Computed values

Nb2Mo3Se10 (Cm), at a pressure of 3 GPa / BEEF-vdW (remark: doubtful: the average over energy may be far from the value at the Fermi level itself, and can even change the other way) / density of states within about 0.4 eV of the Fermi energy 0.298 states/eV per atom
Nb2VPt (P42/mmc), ferromagnetic (100) planes stacked antiferromagnetically / HSE / density of states within about 0.4 eV of the Fermi energy 0.539 states/eV per atom / maximum local spin moment 1.041 μB
Ir2CoPt (P4mm), ferromagnetic alignment / GGA-PBEsol / density of states within about 0.4 eV of the Fermi energy 1.178 states/eV per atom / spin polarisation near the Fermi level -14.61 % / maximum local spin moment 1.459 μB
Y2Cu4As5 (I4/mmm), +0.8% axial strain in the [110] direction / HSE / density of states within about 0.4 eV of the Fermi energy 0.246 states/eV per atom / E_strained − E_unstrained 0.450 meV atom⁻¹ / uniaxial stress (tension positive) 0.951 GPa
Sc6AlN7 (I4/mmm), at 3 GPa / N12 / density of states within about 0.4 eV of the Fermi energy 0.035 states/eV per atom
TiNb2MoS8 (Imm2), at 1 GPa / rev-vdW-DF2 / density of states within about 0.4 eV of the Fermi energy 0.648 states/eV per atom
NbPt3S8 (P-3m1), +1.2% biaxial strain in the (0001) plane / HSE06+D3(BJ) / density of states within about 0.4 eV of the Fermi energy 0.139 states/eV per atom
V3Ru2 (C2/m) / HSE / density of states within about 0.4 eV of the Fermi energy 0.617 states/eV per atom
Co11Si5 (Pm-3m) / MS-PBEl / density of states within about 0.4 eV of the Fermi energy 0.397 states/eV per atom / spin polarisation near the Fermi level 11.91 % / maximum local spin moment 1.424 μB
SrCu4Sn2 (I4/mcm), (001) plane strained biaxially by +2.4%, remaining dimensions unchanged / GGA-PBEsol / density of states within about 0.4 eV of the Fermi energy 0.307 states/eV per atom / average in-plane stress (tensile positive) 3.862 GPa
Cu3SbS4 (Amm2), Imm2-ordered / GGA-PBEsol (remark: doubtful: a label or description may not fit the structure that was computed) / density of states within about 0.4 eV of the Fermi energy 0.503 states/eV per atom / relative energy E_rel (reference: P-43m ordering) 38.46 meV atom⁻¹
FeZn13 (C2/m) / SCAN / density of states within about 0.4 eV of the Fermi energy 0.264 states/eV per atom
W6Ni7 (R-3m), (0001) plane strained biaxially by +1.5%, remaining dimensions unchanged / WC / density of states within about 0.4 eV of the Fermi energy 1.125 states/eV per atom
Ni4P2O9 (Pnma) / vdW-DF / density of states within about 0.4 eV of the Fermi energy 0.286 states/eV per atom / spin polarisation near the Fermi level -24.60 % / maximum local spin moment 1.632 μB
Sc6Se5 (C2/m) / AM05 / density of states within about 0.4 eV of the Fermi energy 0.582 states/eV per atom
Mo4CrSi3 (I4/mcm), under biaxial strain of +1% in the (100) plane / r²SCAN / density of states within about 0.4 eV of the Fermi energy 0.673 states/eV per atom / E_strained − E_unstrained 3.785 meV atom⁻¹ / average in-plane stress (tensile positive) 4.464 GPa
YLu5Ru4Ni2 (I4/mmm), at a pressure of 3 GPa / r²SCAN / density of states within about 0.4 eV of the Fermi energy 0.470 states/eV per atom
Sc3Hf2ZrRu3Ir3 (Imm2), under biaxial strain of -1.5% in the (010) plane / r²SCAN / density of states within about 0.4 eV of the Fermi energy 0.277 states/eV per atom / E_strained − E_unstrained 8.195 meV atom⁻¹ / average in-plane stress (tensile positive) -5.410 GPa
HfNb3In2 (P1) / HSE12+SOC / density of states within about 0.4 eV of the Fermi energy 0.495 states/eV per atom
CrTa4NbGe6 (P2/m) / HSE / density of states within about 0.4 eV of the Fermi energy 0.421 states/eV per atom / spin polarisation near the Fermi level 6.19 % / maximum local spin moment 3.450 μB
molybdenum monocarbide (MoC) (P63/mmc), in the MoN lattice / GGA-PBEsol / density of states within about 0.4 eV of the Fermi energy 0.336 states/eV per atom / shear modulus (VRH average) 253.6 GPa / modulus of elasticity (Hill average) 637.3 GPa / polycrystalline Poisson's ratio ν (Hill average) 0.257 / v_L (polycrystal) 9.215 km s⁻¹ / polycrystalline transverse sound velocity 5.273 km s⁻¹ [measured: unstrained MoC (phase not stated): Poisson's ratio = 0.2038 (298 K, sample density 7.60 g/cm3, not fully dense)]
Ga5AlN3As3 (P3m1), in the In5AlN3As3 lattice / r²SCAN / density of states within about 0.4 eV of the Fermi energy 0.149 states/eV per atom
Sc3GeN2 (P63/mmc), at 1.5 GPa / r²SCAN / density of states within about 0.4 eV of the Fermi energy 0.195 states/eV per atom
ZrAgSb (Pnma) / GGA-PBEsol / density of states within about 0.4 eV of the Fermi energy 0.456 states/eV per atom
Ga2AlNAs2 (P3m1) / r²SCAN / density of states within about 0.4 eV of the Fermi energy 0.077 states/eV per atom
NaCuCoTeSe (P3m1), in the NaCuMnTeSe lattice / GGA-PBEsol / density of states within about 0.4 eV of the Fermi energy 0.873 states/eV per atom / spin polarisation near the Fermi level -54.58 % / maximum local spin moment 2.029 μB
Ag5PdAl9 (R3), +3.6% biaxial strain in the (10-10) plane / GGA-PBEsol / density of states within about 0.4 eV of the Fermi energy 0.311 states/eV per atom / E_strained − E_unstrained 19.70 meV atom⁻¹ / average in-plane stress (tensile positive) 4.617 GPa
Pd9Ni2Se (P4/mmm), in the Pd9Ni2Te lattice / GGA-PBEsol / density of states within about 0.4 eV of the Fermi energy 1.472 states/eV per atom / spin polarisation near the Fermi level -32.68 % / maximum local spin moment 0.822 μB
Pd15AgSn4 (P4/mmm) / SG4 / density of states within about 0.4 eV of the Fermi energy 0.644 states/eV per atom
PuIn3 (P4/mmm), under biaxial strain of +2.4% in the (001) plane / LDA (remark: not the ground state) / density of states within about 0.4 eV of the Fermi energy 2.079 states/eV per atom / maximum local spin moment 5.207 μB
NbSTe (Cm), at 6 GPa / optB86b-vdW (remark: doubtful: the average over energy may be far from the value at the Fermi level itself, and can even change the other way) / density of states within about 0.4 eV of the Fermi energy 0.693 states/eV per atom
Hf4MoSi3 (I4/mcm), under biaxial strain of -0.8% in the (110) plane / r²SCAN / density of states within about 0.4 eV of the Fermi energy 0.482 states/eV per atom / E_strained − E_unstrained 2.637 meV atom⁻¹ / average in-plane stress (tensile positive) -3.048 GPa